We ran r2SCAN meta-GGA on MgAgSn2 (P4/mmm) and found that its wavelength (dip in reflectance) is 660 nm and its reflectance (dip in reflectance) is 64 %.
When Ca2GaGeAs (P2_1/m) is calculated with r2SCAN+rVV10, the wavelength (dip in reflectance) is 540 nm and the reflectance (dip in reflectance) is 38 %.
We ran r2SCAN meta-GGA on CaAuZn2Si (I4mm) and found that its wavelength (dip in reflectance) is 710 nm and its reflectance (dip in reflectance) is 42 %.
We ran r2SCAN meta-GGA on SrNiPdSn2 (I-4m2) and found that its wavelength (dip in reflectance) is 650 nm and its reflectance (dip in reflectance) is 40 %.
When HfFeC (P-62m) is calculated with r2SCAN meta-GGA, the wavelength (dip in reflectance) is 490 nm and the reflectance (dip in reflectance) is 43 %.
When La2IrSn (Cmcm) is calculated with r2SCAN meta-GGA, the wavelength (dip in reflectance) is 550 nm and the reflectance (dip in reflectance) is 41 %.
We ran r2SCAN meta-GGA on Th2In (I4/mcm) and found that its wavelength (dip in reflectance) is 650 nm and its reflectance (dip in reflectance) is 68 %.
We ran r2SCAN meta-GGA on Sr2Au4In2Ga (I4/mmm) and found that its wavelength (dip in reflectance) is 440 nm and its reflectance (dip in reflectance) is 57 %.
When HfCoSi (P4/nmm) is calculated with r2SCAN meta-GGA, the wavelength (dip in reflectance) is 420 nm and the reflectance (dip in reflectance) is 34 %.
We ran r2SCAN meta-GGA on TaNi4Ag (F-43m) and found that its wavelength (dip in reflectance) is 520 nm and its reflectance (dip in reflectance) is 51 %.
We ran r2SCAN meta-GGA on V8Mn (I4/mmm) and found that its wavelength (dip in reflectance) is 420 nm and its reflectance (dip in reflectance) is 53 %.
When Ca2Au3In4 (Pnma) is calculated with r2SCAN meta-GGA, the wavelength (dip in reflectance) is 570 nm and the reflectance (dip in reflectance) is 59 %.
When Y2RuF2 (I4/mmm) is calculated with r2SCAN meta-GGA, the wavelength (dip in reflectance) is 420 nm and the reflectance (dip in reflectance) is 29 %.
We ran r2SCAN meta-GGA on CaY2Pd9 (P4/mmm) and found that its wavelength (dip in reflectance) is 650 nm and its reflectance (dip in reflectance) is 41 %.
We ran r2SCAN meta-GGA on HfTi2 (Cmcm) and found that its wavelength (dip in reflectance) is 720 nm and its reflectance (dip in reflectance) is 57 %.
We ran r2SCAN meta-GGA on Ti3Au2In3 (P-62m) and found that its wavelength (dip in reflectance) is 400 nm and its reflectance (dip in reflectance) is 43 %.